Calculated properties

1. Ca2NbO6Ti [P21/c, no. 14]: r²SCAN (remark: the magnetic order is undecided) magnetic moment per atom 0.0 Bohr magnetons per atom
2. Li2SiS3 [Cmc21]: r²SCAN splitting between the lowest and next conduction bands at the conduction band minimum 0.50 eV, smallest separation ΔE_min to the next band for near-edge hole states 0.00 eV, lowest hole effective mass in any crystal direction 0.87 m₀, maximum eigenvalue of the hole effective-mass tensor 3.01 m₀, magnitude of the exchange splitting of the valence band edge 0.00 eV, splitting between the top two valence bands at the VBM 0.02 eV
3. Al3C3Th [P63/mmc, no. 194]: r²SCAN formation energy per atom -0.3 eV atom⁻¹
4. LaO9Ta3 [Pnma, no. 62]: HSE06 κ-weighted median phonon MFP (HSE06, BTE, 300 K) 10.7 nm, fraction of the scattering of heat-carrying phonons arising from four-phonon (4ph) processes in an HSE06 Boltzmann transport calculation at 300 K 7.0 %
5. NbSeSi [P4/nmm, no. 129]: r2SCAN, from the optical spectrum conduction-electron plasma energy 3.72 eV
6. Sn3TeSe2 [Pnma]: HSE06 calculated VBM–CBM gap 0.8 eV
7. orthorhombic Ni3Ta: r²SCAN volumetric mass density 12.39 g cm⁻³, energy relative to competing phases -68 meV atom⁻¹, atomisation energy per atom 5.79 eV atom⁻¹, D(E_F) 0.59 per eV per atom
8. Bi2Pd [I4/mmm, no. 139]: optB86b-vdW volumetric mass density 11.76 g cm⁻³, energy relative to competing phases 23 meV atom⁻¹, D(E_F) 0.43 per eV per atom; vs experiment: density = 11.87 g/cm³ (β, X-ray density)
9. CdF5Ga [C2/c, no. 15], carriers: electrons: HSE06 with spin-orbit coupling where it matters, over all directions conduction-band effective mass 0.46 m₀
10. B5O26P6PtV [P2, no. 3], temperature: 300: r²SCAN highest principal lattice thermal conductivity (LTC) at 300 K from an r2SCAN phonon BTE calculation 17.92 W/m·K, direction-averaged phonon thermal conductivity of the isotopically pure crystal at 300 K from the Boltzmann transport equation with r2SCAN 13.05 W/m·K, four-phonon scattering rate of heat-carrying phonons normalized to their total rate at 300 K (Boltzmann equation, r2SCAN functional) 12.5 %, phonon MFP at 50% of cumulative κ_L at 300 K from the Boltzmann transport equation with r2SCAN 27.7 nm, phononic thermal conductivity κ_ph parallel to the crystallographic a axis at 300 K from the BTE at the r2SCAN level 17.87 W/m·K, r2SCAN lattice thermal conductivity κ_L in the b direction at 300 K from the phonon Boltzmann equation 4.16 W/m·K
11. CuMg2ScTe4 [I-42m, no. 121]: r2SCAN+rVV10 modulus of rigidity (G) 12 GPa, Young's modulus (Y) 33 GPa
12. Ba3O9Y4 [R3, no. 146]: a fit to the RPA's screening (on r2SCAN's bands) range-separation parameter of the model dielectric function 1.37 Å⁻¹
13. YBO3 [R-3c]: r2SCANh calculated minimum direct energy gap 6.78 eV, volumetric mass density 4.15 g cm⁻³, energy relative to competing phases 35 meV atom⁻¹
14. Cd5Nd2S8 [P2/m, no. 10]: r²SCAN (remark: 4f levels left out) calculated minimum direct energy gap 1.54 eV
15. BCa2Pt6 [Fm-3m, no. 225]: phonons alone in r2SCAN, at 300 K electronic mean free path ℓ at T = 300 K calculated with r²SCAN 13.8 nm
16. K2NaTeSe2Cl [Amm2], (131) surface: r2SCAN+rVV10 surface energy per unit area 0.4 J/m2